At the B3LYP-D4/C-PCM level, the second transition state in the aqueous cleavage of the Si-Si bond of SiF3-Si(SiH3)(GeH3)2 (a cluster model of SiGe) by water (3 further explicit waters, in pure water, associative path; at this point: Si-Si breaks and 2 H transfers) shows a d(Si–Si) for the bond to the leaving group of 3.239 Å and a magnitude of the imaginary vibrational frequency of 111 cm^-1.
At the B3LYP-D4/C-PCM level, the second intermediate in the aqueous cleavage of the Si-Si bond of SiF3-SiH2PH2 (a cluster model of phosphorus-doped silicon) by OH⁻ (3 further explicit waters, etchant at 1 mol/L, associative path; at this point: with the bond broken and a new group on the center) shows a d(Si–Si) for the bond to the leaving group of 5.248 Å, a new-bond length d(Si–O) of 1.574 Å and an entering group–reaction centre–leaving group bond angle of 90 deg.
At the B3LYP-D4/C-PCM level, the third transition state in the aqueous cleavage of the Si-Si bond of SiF3-SiH3 (a cluster model of silicon) by OH⁻ with N(CH3)4⁺ (3 further explicit waters, etchant at 1 mol/L, its parts already together, associative path; at this point: 2 H transfers) shows a d(Si–Si) for the bond to the leaving group of 4.927 Å and a magnitude of the imaginary vibrational frequency of 1102 cm^-1.
At the B3LYP-D4/C-PCM level, the first intermediate formed when F⁻ cleaves the Si-Si bond of Si(SiH₃)F₂-SiH₃ (a cluster model of silicon) in aqueous solution (4 further explicit waters, etchant at 1 mol/L, associative path; at this point: adduct) shows a d(Si–Si) for the bond to the leaving group of 2.355 Å.
At the B3LYP-D4/C-PCM level, the third transition state in the aqueous cleavage of the Si-Si bond of Si(OH)3-Si(OH)3 (a cluster model of silicon) by HF (3 further explicit waters, etchant at 1 mol/L, associative path; at this point: 2 H transfers) shows a d(Si–Si) for the bond to the leaving group of 4.355 Å and a magnitude of the imaginary vibrational frequency of 943 cm^-1.
According to r2SCAN, the Si-Si pair (Si on Ru's site) in Ru (P63/mmc) (96-site supercell) has a pair separation r(Si–Si) for the most stable structure identified of 5.02 Å.
At the B3LYP-D4/C-PCM level, TS1 along the solution-phase (water) Si-Si bond-cleavage path of SiF₃-SiH₂OH, a Si cluster model, by the F⁻ ion (3 further explicit waters, etchant at 1 mol/L, associative path; at this point: Si-F forms) shows a d(Si–Si) for the bond to the leaving group of 2.347 Å, a magnitude of the imaginary vibrational frequency of 47 cm^-1, a Si-F distance (forming bond) of 2.808 Å and a ∠(incoming group···central atom–leaving group) of 75 deg.
According to B3LYP-D4/C-PCM, the third transition state in the aqueous cleavage of the Si-Si bond of Si(OH)-Si at a corner of a ten-atom cage cut from silicon and capped with H, as on a (111) face (a cluster model of silicon) by F⁻ with NH4⁺ (3 further explicit waters, etchant at 1 mol/L, its parts already together, associative path; at this point: H transfer) has a d(Si–Si) for the bond to the leaving group of 4.102 Å and a magnitude of the imaginary vibrational frequency of 714 cm^-1.
According to B3LYP-D4/C-PCM, the third transition state in the aqueous cleavage of the Si-Si bond of Si(SiH3)(SnH3)(OH)-SiH3 (a cluster model of SiGeSn) by HF2⁻ (3 further explicit waters, etchant at 1 mol/L, associative path; at this point: H transfer) has a d(Si–Si) for the bond to the leaving group of 4.231 Å and a magnitude of the imaginary vibrational frequency of 295 cm^-1.
At the B3LYP-D4/C-PCM level, the second transition state in the aqueous cleavage of the Si-Si bond of SiF3-SiH2SiH3 (a cluster model of silicon) by F⁻ (3 further explicit waters, etchant at 1 mol/L, associative path; at this point: Si-O forms) shows a d(Si–Si) for the bond to the leaving group of 2.355 Å, a magnitude of the imaginary vibrational frequency of 77 cm^-1, a Si-O distance (forming bond) of 2.576 Å and a ∠(incoming group···central atom–leaving group) of 77 deg.
At the B3LYP-D4/C-PCM level, the first intermediate in the aqueous cleavage of the Si-Si bond of SiF3-Si(SiH3)(GeH3)2 (a cluster model of SiGe) by OH⁻ (3 further explicit waters, etchant at 1 mol/L, associative path; at this point: adduct) shows a d(Si–Si) for the bond to the leaving group of 2.352 Å, a new-bond length d(Si–O) of 1.672 Å and an entering group–reaction centre–leaving group bond angle of 121 deg.
At the B3LYP-D4/C-PCM level, the first intermediate in the aqueous oxidation of the Si-Si bond of Si(SiH3)3-SiH3 (a cluster model of silicon) by H2O2 with HF (3 further explicit waters, etchant at 1 mol/L, its parts already together, multistep oxidation; at this point: with the bond whole) shows a d(Si–Si) for the bond to the leaving group of 2.493 Å.
At the B3LYP-D4/C-PCM level, the fourth transition state in the aqueous cleavage of the Si-Si bond of SiF3-SiH2PH2 (a cluster model of phosphorus-doped silicon) by HF2⁻ (3 further explicit waters, etchant at 1 mol/L, associative path; at this point: 2 H transfers) shows a d(Si–Si) for the bond to the leaving group of 5.356 Å and a magnitude of the imaginary vibrational frequency of 652 cm^-1.
According to B3LYP-D4/C-PCM, the first transition state in the aqueous cleavage of the Si-Si bond of SiH-Si at a corner of a ten-atom cage cut from silicon and capped with H, as on a (111) face (a cluster model of silicon) by water (helped by NH3) (3 further explicit waters, etchant at 1 mol/L, direct path with no adduct; at this point: Si-O forms, Si-Si breaks and H transfer) has a d(Si–Si) for the bond to the leaving group of 2.524 Å, a magnitude of the imaginary vibrational frequency of 839 cm^-1, a Si-O distance (forming bond) of 1.968 Å and a ∠(incoming group···central atom–leaving group) of 172 deg.
At the B3LYP-D4/C-PCM level, the second intermediate in the aqueous cleavage of the Si-Si bond of SiF2-Si on an edge of a ten-atom cage cut from silicon and capped with H, as on a (100) face (a cluster model of silicon) by water (helped by NH3) (3 further explicit waters, etchant at 1 mol/L, associative path; at this point: adduct) shows a d(Si–Si) for the bond to the leaving group of 2.365 Å, a new-bond length d(Si–O) of 1.699 Å and an entering group–reaction centre–leaving group bond angle of 125 deg.
According to B3LYP-D4/C-PCM, the fifth intermediate in the aqueous cleavage of the Si-Si bond of SiF3-SiH3 (a cluster model of silicon) by NH2O⁻ (3 further explicit waters, etchant at 1 mol/L, associative path; at this point: with the bond broken and a new group on the center) has a d(Si–Si) for the bond to the leaving group of 5.602 Å.